## NbCu2KSe4 (Ama2, no. 40)
r²SCAN+rVV10 results
total magnetic moment per atom: 0.00 μB per atom

## Nb36GaSi23 (Pmm2)
r²SCAN results
total magnetic moment per atom: 0.00 μB per atom

## NiPbIO6 (P312, no. 149)
HSE06 results
remark: the magnetic order is undecided
total magnetic moment per atom: 0.11 μB per atom

## WKN2 (I-42d, no. 122)
r²SCAN results
total magnetic moment per atom: 0.00 μB per atom

## Sr2MgTi3O9 (P4/mmm)
r²SCAN+rVV10 results
total magnetic moment per atom: 0.00 μB per atom

## La2Rh3Ga (R-3m)
r²SCAN results
total magnetic moment per atom: 0.00 μB per atom

## NbMo4Ni4P4 (I4/m)
r²SCAN results
total magnetic moment per atom: 0.00 μB per atom

## Hf3Se2 (I4/mmm)
r²SCAN results
total magnetic moment per atom: 0.00 μB per atom

## Hg5In2S8 (C2)
r²SCAN results
total magnetic moment per atom: 0.00 μB per atom

## WC-type RuB
GGA-PBEsol results
total magnetic moment per atom: 0.00 μB per atom

## MgSrO2 (P4/mmm, no. 123)
r²SCAN results
total magnetic moment per atom: 0.00 μB per atom

## Ti4N (Cmmm, no. 65)
r²SCAN results
total magnetic moment per atom: 0.00 μB per atom

## Ti5Ta (P-62m)
r²SCAN results
total magnetic moment per atom: 0.00 μB per atom

## NiAs2O6 (P-31m, no. 162)
r²SCAN results
total magnetic moment per atom: 0.00 μB per atom

## CuPt3 (Cmmm, no. 65)
r²SCAN results
total magnetic moment per atom: 0.00 μB per atom

## LaI4 (P-1, no. 2)
r²SCAN+rVV10 results
total magnetic moment per atom: 0.00 μB per atom